Task: estimate the r²SCAN+rVV10 result for the reaction O(surface) + 2 HF(g) → 2 F(surface) + H2O(g) on anatase TiO2(001) following replacement of oxygen by fluorine on the bare surface, 10.9 O/nm² removed and 2 F added per O (1.28 nm^2 surface supercell) (remark: not checked against measurements; a rebuilt layer, which a real surface needn't reach; the starting surface has a lower form).
Answer: mean energy of reaction for building up this coverage from zero -1.54 eV and mean ΔE_rxn from 7.0 nm⁻² up to this coverage -0.81 eV

Task: estimate the optB86b-vdW on r²SCAN geometries result for solute Nb atoms in tantalum monocarbide [Fm-3m] (chemical potentials bounded by the elemental phases or spontaneous vacancy formation, competing compounds not considered) (remark: not checked against measurements).
Answer: Q_int (equilibrium, Ta-rich, from the most stable site) 12.78 eV and Q_int (equilibrium, C-rich, from the most stable site) 13.38 eV

Q: What does r²SCAN ΔSCF on r²SCAN+rVV10 geometries give for a surface Ti atom (bonded to 8 Si, and to F of the adsorbate; 0.1 Å above the adsorbate-free surface's top heavy atom) beside reacted CF2 (split into CF (on Si and Ti) and F (on Ti)) on clean C54 TiSi2(001) surface (surface concentration Γ = 0.64 nm⁻²) (remark: its lab check passed, but had no case like this; the thin slab distorts; the surface is metastable, as it has a lower form; its calibration, in a metal, may not carry over; other products may be lower)?
A: The Ti 2p3/2 core-level binding energy (CLBE, Fermi-level reference, aligned to one measured peak) is 454.57 eV.

Task: estimate the ωB97M-V/C-PCM//B3LYP-D4 result for the attack of OH⁻(aq) that breaks the Hf–O bond of HfF3-OSi(OH)3 (a cluster representing hafnium silicate) (3 additional explicit water molecules, 1 M etchant, hydrolysis) (remark: this method missed its lab check; the change with temperature is unreliable; the metal has fewer neighbors than in many solids, so may react far more easily than its film; the metal may hold too few waters; ωB97M-V's barriers on metals are below measured ones; forms with a further bridge, which can be much lower, were left out).
Answer: lg(k/s⁻¹) per bond from Eyring theory at 80 °C and c(etchant) = 1 mol/L 2.6

Task: estimate the ωB97M-V//ωB97X-D3(BJ) result for the oxidative addition reaction Pt(CH2CHCH2)2 + SiH4 → PtH(CH2CHCH2)2(SiH3) in the gas phase.
Answer: Eckart tunnelling correction κ for the highest-energy TS at 100 °C 1, Eckart tunnelling correction κ for the highest-energy TS at 200 °C 1, Eckart tunnelling correction κ for the highest-energy TS at 300 °C 1 and Eckart tunnelling correction κ for the highest-energy TS at 400 °C 1

Task: estimate the PBEsol ΔSCF on r²SCAN+rVV10 geometries result for a surface W atom (bonded to O and 10 W, and to Zn of the adsorbate; 1.2 Å below the adsorbate-free surface's top heavy atom; one of 2 alike) beside the adsorbed product of the step ZnEt2 → ZnEt* + Et* on half-monolayer (2×1) phase of O in triply coordinated sites on W(110) (surface concentration Γ = 0.88 nm⁻²) (remark: its lab check passed, but had no case like this; the product may have lower forms).
Answer: W 4f7/2 core-level binding energy (CLBE, Fermi-level reference, aligned to one measured peak) 31.37 eV and ΔBE(W 4f7/2) vs. the substrate peak -0.02 eV

Q: What does ωB97M-V/SMD//B3LYP-D4 give for the conversion of Si(OH)3(OBF(OH)) and H2O2 into BF(OH)(OOH) and Si(OH)4 in water (1 mol dm⁻³ in pure water, undissociated forms, no explicit solvent) (remark: checked against only a few measurements)?
A: The ΔG_rxn at 25 °C is 10.3 kJ mol⁻¹ and the electronic energy change of the reaction is 15.1 kJ mol⁻¹.

Task: estimate the rev-vdW-DF2 result for the reaction 4/15 Ti5Si3(s) + TiF4(g) → 1/5 Ti5Si4(s) + 4/3 TiF3(s) (remark: this method missed its lab check, putting depositions too far uphill).
Answer: electronic energy change of the reaction, ΔE -1.54 eV, free energy of reaction, ΔGr, at 200 °C and a partial pressure of 1 bar for each gas -0.58 eV, free energy of reaction, ΔGr, at 300 °C and a partial pressure of 1 bar for each gas -0.39 eV and free energy of reaction, ΔGr, at 400 °C and a partial pressure of 1 bar for each gas -0.20 eV

Q: What does RPBE ΔSCF on r²SCAN+rVV10 geometries give for a surface Ni atom (bonded to 4 Si, and to N of the adsorbate; 0.4 Å above the adsorbate-free surface's top heavy atom) beside intact adsorbed HfCp(NMe2)3 on clean (010)-oriented NiSi surface (Pnma convention, b shorter than a and c) (surface concentration Γ = 0.44 nm⁻²) (remark: its lab check passed, but had no case like this; the thin slab distorts; the surface is metastable, as it has a lower form; its calibration, in a metal, may not carry over)?
A: The Ni 2p3/2 core-level binding energy (CLBE, Fermi-level reference, aligned to one measured peak) is 853.01 eV.

Q: What does r²SCAN + harmonic transition-state theory give for P_i migration in ruthenium oxide [P4_2/mnm] (along the fastest axis, parallel to the (001) plane, PH3 and H2 partial pressures of 1 bar each, dilute-solution approximation, compound formation neglected) (remark: not checked against measurements; run without spin, though r2SCAN would give the crystal moments; one saddle of the network is mostly a move of host atoms, with an assumed prefactor; a lower path may have been missed; beyond the dilute limit, so only a formal value)?
A: The log₁₀[Φ/(atoms m⁻¹ s⁻¹)] at 100 °C is 0.8, the log₁₀[Φ/(atoms m⁻¹ s⁻¹)] at 400 °C is 10.4 and the log₁₀[Φ/(atoms m⁻¹ s⁻¹)] at 800 °C is 14.9.

Q: What does PW6B95-D3(BJ)//ωB97X-D3(BJ) give for the gas-phase abstraction MoCl4 + GeH3 → MoCl3 + GeH3Cl (remark: the same calculation in ωB97M-V missed its lab check on transition metals' reaction enthalpies)?
A: The reaction enthalpy ΔHr (298 K) is -70.0 kJ mol⁻¹.

Q: What does r²SCAN molecular dynamics give for one impact of a neutral 25 eV Ar atom on Si(111)-H (one H per top Si atom) with Cl substituted for H at 5.2 nm⁻² (incidence: normal, impact parameters: 1.16 Å (Cl, 2.0 Å above origin) and 1.16 Å (Si, 0.1 Å below origin), slab temperature: 0 K, depth origin: topmost host atom, positive downward) (remark: one trajectory, not a mean)?
A: The ΔE_pot(t = 34.8 fs) is 3.90 eV, the ΔE_pot(t = 43.3 fs) is 3.52 eV, the ΔE_pot(t = 79.4 fs) is 13.10 eV, the ΔE_pot(t = 141 fs) is 12.63 eV, the ΔE_pot(t = 231.5 fs) is 12.28 eV and the ΔE_pot(t = 293.9 fs) is 10.78 eV.

Q: What does HSE06 ΔSCF on r²SCAN+rVV10 geometries give for an F atom (bonded to C; F-C 1.36 Å; one of 3 alike) of intact adsorbed hexafluoroacetylacetone (enol) on bare, unpassivated (001) surface of the monoclinic polymorph of HfO2 (surface concentration Γ = 0.95 nm⁻²) (remark: its lab check passed, but had no case like this; the surface is metastable, as it has a lower form; at best metastable, as a reacted form is lower; a bond of the surface opens)?
A: The F 1s binding energy (referenced to the vacuum level of the adsorbate-free surface, calibrated to one measured line) is 693.37 eV.

Task: estimate the LAK on r²SCAN geometries result for an In atom (bonded to 5 O; 3.10 Å from the defect) at an O vacancy holding two H (charge 0; as two H on metals; the missing O was bonded to 1 In and 2 Ga; nearest metals In at 1.9 Å, Ga at 2.0 Å, Ga at 2.5 Å, Ga at 3.2 Å and Ga at 3.6 Å) in amorphous InGaZnO_x (In/Ga/Zn molar ratio 2/3/1) (remark: such values missed their lab check, which had only other elements; a learned potential made the glass; includes a lasting rearrangement of the glass).
Answer: indium-115 quadrupolar coupling C_Q 173 MHz

Task: estimate the r²SCAN result for I_i migration in titanium trialuminide [I4/mmm] (highest transition state on the 3D diffusion pathway, I neighbors Al ×5 and Ti ×4, host Al moved off-lattice, with I dislodging one Al and taking its place in the equilibrium geometry).
Answer: I LVM energy (lowest of 3 modes, fixed host) 18 meV, I LVM energy (middle of 3 modes, fixed host) 18 meV and energy of the highest of the three local vibrational modes of I in a frozen host lattice 23 meV

Task: estimate the optB88-vdW on rev-vdW-DF2 geometries result for an ordered monolayer of the alcohol C12H26O (R-OH → RO* + ½ H2, R = dodecyl) on pristine (111) facet of Au (remark: not checked against measurements; without the herringbone reconstruction; a small difference, which magnifies errors).
Answer: reaction energy per additional molecule as coverage goes from 3.92 to 4.58 nm⁻² (negative if favourable) -1.1 eV and reaction energy per additional molecule as coverage goes from 4.58 to 5.49 nm⁻² (negative if favourable) -0.3 eV